Computed values

## amorphous oxide of In and Ga in the atomic ratio 1:5, O atom (bonded to 3 Ga at 1.85 to 1.91 Å) (the lower in coupling of 2 such), defect-free, quenched sample 5
LAK on r2SCAN geometries results
remark: such values missed their lab check; a learned potential made the glass
quadrupole coupling C_Q of ¹⁷O: 5.45 MHz

## wet-etch cleavage of the Ge–O bond of Ge(GeH3)(OH)2–OGeH3 (Ge native-oxide cluster model) by H3PO4(aq), 3 further explicit waters, etchant at 1 mol/L, associative path
r2SCAN-D4/SMD//B3LYP-D4 results
remark: this method missed its lab check; no saddle was found, so a constrained structure stands in for it
Gibbs energy of the second transition state relative to the separated reactants (Ge-O breaks, 25 °C): 27.0 kJ/mol

## magnesium zinc selenide (MgZnSe2) (space group P-4m2, #115), Ge-on-Se substitution (Ge_{Se}), an ordered alloy
r2SCAN+rVV10 results
remark: the spin is unsure; this charge state isn't settled
local moment on the Ge atom (charge -1, in its PAW sphere): 0.31 μB

## SiH3SiH2 on the Si-terminated (112) surface of tetragonal MoSi2 bearing 2.4 (CH3)3CN species per nm², 1.65 nm² cell
r2SCAN+rVV10//rev-vdW-DF2 results
remark: the same calculation in rev-vdW-DF2 missed its lab check on clean surfaces
formation energy (against SiH4(g) and H2(g)): -0.46 eV

## bare wurtzite ZnO(10-10), surface Zn atom (bonded to 3 O, and to S of the adsorbate; 0.1 Å above the adsorbate-free surface's top heavy atom; Zn-O 1.91 to 2.01 Å, Zn-adsorbate S 2.43 Å) beside reacted H2S (split into SH (on Zn) and H (on O)), coverage 0.75 per nm²
PBEsol ΔSCF on r2SCAN+rVV10 geometries results
remark: its lab check passed, but had no case like this; its calibration, in a metal, may not carry over; other products may be lower
core-level Zn 2p3/2 binding energy (from the vacuum level of the adsorbate-free surface, calibrated to one measured line): 1026.26 eV

## silicon (100)-(2×1) surface with one NH2 group and one hydrogen atom per dimer and the groups lined up on one side of the row, band of the antisymmetric N-H stretch of weakly hydrogen-bonded NH2 bonded to Si (one mode per cell) at the reacting site after the step N-H* + MoO2Cl2 → N-MoO2Cl* + HCl, 1.2 nm² cell
rev-vdW-DF2 results
remark: not checked against measurements; the product may have lower forms
infrared intensity (per cell, field normal to the surface): 0.7 km/mol

## F adsorbed on clean Au(100), coverage 11.9 nm⁻², removal of one surface atom as AuF2(g), 1.34 nm² cell
RPBE//r2SCAN+rVV10 results
remark: not checked against measurements; a rebuilt layer, which a real surface needn't reach; an upper bound
removal energy (at the easiest site found, with any ligands taken from the surface): 1.04 eV

## (111) face of TiN with NH filling all positions of the missing next nitrogen layer, adsorbed product of the step N-H* + BCl3 → N-BCl2* + HCl, coverage 1.08 per nm²
r2SCAN on r2SCAN+rVV10 geometries results
remark: an idealized termination; the product may have lower forms
work function with the adsorbate: 3.61 eV